Mn₂PdNi₉ (space group P4/mmm) was studied in DFT (PBEsol), where its lattice constant a equals 3.535 Å and its c equals 10.61 Å.
Bi_Sb in Al₅AsSb₄ (space group I4̄) (1 in 16) was studied in r2SCAN+D3(BJ)-ATM, where its substitutional energy equals 0.58 eV.